N-for-O substitution in amorphous Ga-Zn oxide with 1 Ga to every 5 Zn
functional: r2SCAN meta-GGA
remark: a learned potential made the glass; not checked against measurements, and a related check on crystals missed; a single hole may be bound too weakly
transition energy E(+1/0), standard deviation over sites: 0.50 eV
transition energy E(0/-1), standard deviation over sites: 0.28 eV
width (standard deviation) of the distribution over sites of VBM-referenced (+1/0) transition levels: 0.52 eV
width (standard deviation) of the distribution over sites of VBM-referenced (0/-1) transition levels: 0.29 eV

F on O's site in amorphous InGaZnO4 (cooled at 270 K/ps)
functional: DD-PBE0
remark: a learned potential made the glass; not checked against measurements; some of its traps are shallow in r2SCAN, and may ionise in a larger cell
transition energy E(+1/-1), standard deviation over sites: 0.26 eV

substitutional hydrogen on an oxygen site, H_O, in amorphous indium gallium zinc oxide (In:Ga:Zn = 5:1:6)
functional: HISS
remark: a learned potential made the glass; not checked against measurements; leaves out sites that trap nothing; some of its traps are shallow in r2SCAN, and may ionise in a larger cell
transition energy E(+1/-1), standard deviation over sites: 0.35 eV
site-to-site variation (standard deviation) of the +1/-1 level, after any energetically favourable hop at each charge: 0.34 eV

one H atom captured by and sitting in an O vacancy of amorphous In2O3
functional: HSE06 hybrid DFT
remark: a learned potential made the glass; not checked against measurements; the RPA puts such levels lower in energy; only 7 of 21 sites gave a value; leaves out sites that trap nothing; some of its traps are shallow in r2SCAN, and may ionise in a larger cell
transition energy E(+1/-1), standard deviation over sites: 0.12 eV
site-to-site variation (standard deviation) of the +1/-1 level, after any energetically favourable hop at each charge: 0.17 eV

single Cl-for-O substitution in amorphous-phase Ga2O3
functional: HISS
remark: a learned potential made the glass; not checked against measurements
transition energy E(+1/-1), standard deviation over sites: 0.18 eV

O_i defect in amorphous In-Ga-Zn oxide, cation ratio In:Ga:Zn = 1:4:1
functional: HSE06 hybrid DFT
remark: a learned potential made the glass; not checked against measurements, and a related check on crystals missed
transition energy E(0/-2), standard deviation over sites: 0.25 eV
width (standard deviation) of the distribution over sites of VBM-referenced (0/-2) transition levels: 0.33 eV

an O vacancy holding one H in amorphous In-Ga-Zn oxide (In:Ga:Zn = 1:1:4)
functional: HSE06 hybrid DFT
remark: a learned potential made the glass; not checked against measurements; the RPA puts such levels lower in energy; some of its traps are shallow in r2SCAN, and may ionise in a larger cell
transition energy E(+1/-1), standard deviation over sites: 0.20 eV
site-to-site variation (standard deviation) of the +1/-1 level, after any energetically favourable hop at each charge: 0.18 eV

H_i defect in amorphous In-Ga-Zn oxide, cation ratio In:Ga:Zn = 4:2:3
functional: HSE06 hybrid DFT
remark: a learned potential made the glass; not checked against measurements; the RPA puts such levels lower in energy; some of its traps are shallow in r2SCAN, and may ionise in a larger cell
transition energy E(+1/-1), standard deviation over sites: 0.22 eV
site-to-site variation (standard deviation) of the +1/-1 level, after any energetically favourable hop at each charge: 0.21 eV

F-for-O substitution in amorphous In-Zn oxide with 1 In to every 1 Zn
functional: HSE06 hybrid DFT
remark: a learned potential made the glass; not checked against measurements; some sites trap no further electrons; some of its traps are shallow in r2SCAN, and may ionise in a larger cell
transition energy E(+1/-1), standard deviation over sites: 0.57 eV

F on O's site in amorphous In-Ga-Zn oxide (In:Ga:Zn = 2:3:1)
functional: r2SCAN meta-GGA
remark: a learned potential made the glass; not checked against measurements; some of its traps are shallow in r2SCAN, and may ionise in a larger cell
transition energy E(+1/-1), standard deviation over sites: 0.38 eV

Cl-for-O substitution in amorphous In-Ga oxide with 2 In to every 1 Ga
functional: HISS
remark: a learned potential made the glass; not checked against measurements; some sites trap no further electrons; some of its traps are shallow in r2SCAN, and may ionise in a larger cell
transition energy E(+1/-1), standard deviation over sites: 0.31 eV

N on O's site in amorphous In-Ga-Zn oxide (In:Ga:Zn = 2:1:1)
functional: r2SCAN meta-GGA
remark: a learned potential made the glass; not checked against measurements, and a related check on crystals missed; a single hole may be bound too weakly
transition energy E(+1/0), standard deviation over sites: 0.38 eV
transition energy E(0/-1), standard deviation over sites: 0.29 eV
width (standard deviation) of the distribution over sites of VBM-referenced (+1/0) transition levels: 0.37 eV
width (standard deviation) of the distribution over sites of VBM-referenced (0/-1) transition levels: 0.30 eV

O_i defect in amorphous In-Ga-Zn oxide, cation ratio In:Ga:Zn = 4:1:1
functional: HISS
remark: a learned potential made the glass; not checked against measurements, and a related check on crystals missed
transition energy E(0/-2), standard deviation over sites: 0.28 eV
width (standard deviation) of the distribution over sites of VBM-referenced (0/-2) transition levels: 0.28 eV

a-InGaZnO (In:Ga:Zn = 10:1:1) with one O atom replaced by F
functional: HISS
remark: a learned potential made the glass; not checked against measurements; some sites trap no further electrons; some of its traps are shallow in r2SCAN, and may ionise in a larger cell
transition energy E(+1/-1), standard deviation over sites: 0.43 eV

an O vacancy in amorphous In-Zn oxide (In:Zn = 1:5)
functional: HSE06 (relaxed in HSE06)
remark: a learned potential made the glass; not checked against measurements; the RPA puts such levels lower in energy; some of its traps are shallow in r2SCAN, and may ionise in a larger cell
transition energy E(+2/0), standard deviation over sites: 0.34 eV
site-to-site variation (standard deviation) of the +2/0 level, after any energetically favourable hop at each charge: 0.31 eV
SD over sites of the +2/0 charge transition level, without a site change between charge states: 0.29 eV

H_i defect in amorphous In-Ga-Zn oxide, cation ratio In:Ga:Zn = 3:1:2
functional: DD-PBE0
remark: a learned potential made the glass; not checked against measurements; some of its traps are shallow in r2SCAN, and may ionise in a larger cell
transition energy E(+1/-1), standard deviation over sites: 0.26 eV
site-to-site variation (standard deviation) of the +1/-1 level, after any energetically favourable hop at each charge: 0.25 eV

a-InGaZnO (In:Ga:Zn = 1:2:1) with one O atom replaced by Cl
functional: HSE06 (relaxed in HSE06)
remark: a learned potential made the glass; not checked against measurements; some of its traps are shallow in r2SCAN, and may ionise in a larger cell
transition energy E(+1/-1), standard deviation over sites: 0.35 eV

interstitial O in amorphous In-Zn-O with an In/Zn atomic ratio of 1/3
functional: DD-PBE0
remark: a learned potential made the glass; not checked against measurements, and a related check on crystals missed
transition energy E(0/-2), standard deviation over sites: 0.15 eV
width (standard deviation) of the distribution over sites of VBM-referenced (0/-2) transition levels: 0.18 eV

V_O defect in amorphous In-Ga-Zn oxide, In/Ga/Zn = 3/1/1
functional: r2SCAN meta-GGA
remark: a learned potential made the glass; not checked against measurements; the RPA puts such levels lower in energy; leaves out sites that trap nothing; some of its traps are shallow in r2SCAN, and may ionise in a larger cell
transition energy E(+2/0), standard deviation over sites: 0.32 eV
site-to-site variation (standard deviation) of the +2/0 level, after any energetically favourable hop at each charge: 0.27 eV
SD over sites of the +2/0 charge transition level, without a site change between charge states: 0.31 eV

substitutional hydrogen on an oxygen site, H_O, in amorphous indium gallium zinc oxide (In:Ga:Zn = 1:1:2)
functional: HSE06 hybrid DFT
remark: a learned potential made the glass; not checked against measurements; the RPA puts such levels lower in energy; some of its traps are shallow in r2SCAN, and may ionise in a larger cell
transition energy E(+1/-1), standard deviation over sites: 0.25 eV
site-to-site variation (standard deviation) of the +1/-1 level, after any energetically favourable hop at each charge: 0.28 eV

interstitial H in amorphous In-Zn-O with an In/Zn atomic ratio of 2/1
functional: r2SCAN meta-GGA
remark: a learned potential made the glass; not checked against measurements; the RPA puts such levels lower in energy; some of its traps are shallow in r2SCAN, and may ionise in a larger cell
transition energy E(+1/-1), standard deviation over sites: 0.24 eV
site-to-site variation (standard deviation) of the +1/-1 level, after any energetically favourable hop at each charge: 0.24 eV
σ[ε(+1/-1)] over sites (q = -1: hydride only): 0.23 eV

N-for-O substitution in amorphous In-Ga oxide with 3 In to every 1 Ga
functional: HSE06 hybrid DFT
remark: a learned potential made the glass; not checked against measurements, and a related check on crystals missed
transition energy E(+1/-1), standard deviation over sites: 0.23 eV
width (standard deviation) of the distribution over sites of VBM-referenced (+1/-1) transition levels: 0.25 eV

H_i defect in amorphous In-Ga-Zn oxide, cation ratio In:Ga:Zn = 5:1:3
functional: r2SCAN meta-GGA
remark: a learned potential made the glass; not checked against measurements; the RPA puts such levels lower in energy
σ[ε(+1/-1)] over sites (q = -1: hydride only): 0.19 eV

a-InGaZnO (In:Ga:Zn = 1:3:2) with one O atom replaced by N
functional: r2SCAN meta-GGA
remark: a learned potential made the glass; not checked against measurements, and a related check on crystals missed
transition energy E(+1/-1), standard deviation over sites: 0.18 eV
width (standard deviation) of the distribution over sites of VBM-referenced (+1/-1) transition levels: 0.15 eV